First-principles data

RbNaMg2P2 in P4mm by CAM-B3LYP -> calculated minimum direct band gap 4.709 eV
BaBiSbO6 in P312, on the lattice of BaBiAsO6 by HSE06 -> calculated minimum direct band gap 3.987 eV
rhombohedral BaTiO3 in R3m by HSE06 -> calculated minimum direct band gap 4.125 eV [observed: BaTiO3 (P4mm): smallest direct gap = 3.05 eV (298 K, optical absorption)]
AgCuTl$_2$Te$_4$ in I$\bar{4}$, tetragonal, on the lattice of AgCuIn2Te4 by HISS+SOC (remark: doubtful: the gap is so narrow that the bands may be crossed or inverted) -> calculated minimum direct band gap 0.087 eV
ordered Mg<sub>0.75</sub>Zn<sub>0.25</sub>O in Pm-3m, P = 20 GPa by r²SCAN -> calculated minimum direct band gap 5.221 eV
GaSbO<sub>4</sub> in P2/c by HSE06 -> calculated minimum direct band gap 3.450 eV
ordered Si<sub>0.5</sub>Ge<sub>0.5</sub> in R-3m, under biaxial strain of -0.75% in the (0001) plane by B1WC -> calculated minimum direct band gap 1.380 eV
Ba<sub>2</sub>SH<sub>2</sub> in P-3m1 by r2SCAN+D3(BJ) -> calculated minimum direct band gap 2.761 eV